r²SCAN run on orthorhombic TaNbMo2 (Pmmm, orthorhombic), neutral Ta antisite on the Mo site (next to 4 Mo and 4 Nb), 32-atom cell finished: mean outward shift of the defect site's first shell of neighbours = 0.033 Å, largest shift of a host atom = 0.048 Å
AM05 run on orthorhombic dimagnesium silicide (Pnma, orthorhombic), Cd dopant on a Mg site (13-fold site), 1 in 32 finished: density of states within about 0.4 eV of the Fermi level = 0.241 states/eV per atom
MACE-MPA-0 (machine-learned potential) run on monoclinic Sc2TaNbO8 (P2, monoclinic) finished: volume = 12.0 Å³ per atom
HSE run on monoclinic Cd3HgMg4S2Se6 (Cm, monoclinic) finished: energy of mixing from Cd2Mg2SSe3 and Hg2Mg2SSe3 in the P3m1 structure = -3.037 meV/atom